Computed values

CoRh2InB (P4/mmm) by r2SCAN+SOC => magnetic anisotropy constant 0.52 MJ/m³, magnetic anisotropy energy 0.21 meV per magnetic atom
CaGeIrO6 (P-31c) by r2SCAN => sizes of spin moments (with spin-orbit coupling, Ir) 1.00 μB, sizes of spin moments (with spin-orbit coupling, O) 0.16 μB
hexagonal Zr6IrSe2 (No. 189) by r2SCAN => field gradient Vzz (Ir) 30.9 ×10²¹ V/m², field gradient's asymmetry (Ir) 0.00, quadrupole coupling size (Ir) 609 MHz, highest NQR line (Ir) 304 MHz
Al0.9Sc0.1O1.5/4H-SiC heterojunction by r2SCAN (remark: a learned potential made the glass) => insulator density 3.151 g/cm³, insulator's optical permittivity 2.894
rhombohedral indium gallium zinc oxide (No. 160), Gd substitutional on Zn (Gd_Zn), in the growth that favours it most by r2SCAN with HSE06 band edges (remark: further charges may be stable) => formation energy with Fermi level at valence band top (charge +1) -1.85 eV, formation energy with Fermi level at valence band top (charge 0) 1.13 eV
Sr2IrAl2 (R-3m) by r2SCAN => quadrupole coupling size (Ir) 258 MHz, highest NQR line (Ir) 129 MHz
PtSTe/PdS2 heterobilayer by r2SCAN+rVV10 => interface dipole -0.088 eV
C15 MgCu2 by optB86b-vdW => isotropic shear modulus 38.5 GPa, isotropic Young's modulus 102 GPa, isotropic Poisson's ratio 0.322, elastic constant C11 135 GPa, elastic constant C12 76.1 GPa, elastic constant C13 76.1 GPa [observed: shear modulus = 36 GPa (Voigt average from measured stiffnesses), C11 = 125 GPa, C12 = 71.7 GPa]
Ba3In2O6 (I4/mmm), interstitial H by r2SCAN with HSE06 band edges => transition level below conduction band (+1/-1) 0.24 eV
gamma-Si3N4 (Fd-3m), interstitial Si, in the growth that favours it most by r2SCAN with HSE06 band edges => formation energy with Fermi level at valence band top (charge +3) 0.89 eV
monoclinic MgPd8Au2 (No. 12) by r2SCAN => quadrupole coupling size (Au) 10.7 MHz, highest NQR line (Au) 5.81 MHz
amorphous La20Al20O60 (at.%), interstitial Au atom (Au_i), mean over sites by HSE06 (remark: this method missed its lab check; a learned potential made the glass; only 3 of 6 sites gave a value; often inside a band) => vertical level above valence band (charge +2 to +3) -0.46 eV, vertical level below conduction band (charge +2 to +3) 5.66 eV
orthorhombic NiAuF (No. 36) by r2SCAN => field gradient Vzz (Au) 34.1 ×10²¹ V/m², field gradient's asymmetry (Au) 0.45
hexagonal Al4SiC4, n-type conduction by HSE06+SOC => highest power factor over relaxation time (300 K) 8.1 ×10¹⁰ W/(m K² s), highest power factor over relaxation time (600 K) 23 ×10¹⁰ W/(m K² s), highest power factor over relaxation time (900 K) 40 ×10¹⁰ W/(m K² s)
monoclinic Rb4GaBr7 (No. 5) by r2SCAN+rVV10 shifted to the HSE06 gap => onset of direct absorption at 10 per μm 4.26 eV
orthorhombic LaIrSn2 (No. 63) by r2SCAN => field gradient Vzz (Ir) -9.61 ×10²¹ V/m², field gradient's asymmetry (Ir) 0.68
cubic Ta4Co2C (No. 227), neutral Ta vacancy defect (Vac_Ta), site 16c at 0 0 0, Ta-rich by r2SCAN (remark: ends as Co on Ta's site, 4.2 Å from a vacancy of Co) => formation energy 2.83 eV
Cd2(SO4)(OH)2 (C2/c), V on Cd's site by r2SCAN with HSE06 band edges => transition level above valence band (+3/+2) 0.05 eV, transition level below conduction band (+3/+2) 4.52 eV
orthorhombic MoFeAs2 (No. 26) by r2SCAN+SOC => magnetic anisotropy constant 0.79 MJ/m³, magnetic anisotropy energy 0.30 meV per magnetic atom, magnetic anisotropy field 4.5 T, magnetic hardness parameter 2.25, bound on the energy product 39 kJ/m³
rhombohedral Ca2AsI (10-11)/grossite CaAl4O7 (11-1) interface by r2SCAN+rVV10 with HSE06 band edges => valence offset (film less substrate) 3.13 eV, conduction offset (film less substrate) -0.64 eV
tetragonal V7Si (No. 139) by r2SCAN => magnetic moment 0.00 μB/atom
monoclinic sodium aluminum molybdate (No. 15) by r2SCAN => electron Frohlich coupling 6.25
triclinic Pd(AsF6)2 (No. 2) by r2SCAN+rVV10 => rms displacement along one axis at 298 K (Pd) 0.101 Å, rms displacement along one axis at 298 K (As) 0.102 Å, rms displacement along one axis at 298 K (F) 0.135 Å
orthorhombic Ba5SrAg2 (No. 71) by r2SCAN => field gradient Vzz (Sr) 3.06 ×10²¹ V/m², field gradient's asymmetry (Sr) 0.48, quadrupole coupling size (Sr) 22.6 MHz, highest NQR line (Sr) 3.70 MHz, field gradient Vzz (Ag) 1.33 ×10²¹ V/m², field gradient's asymmetry (Ag) 0.07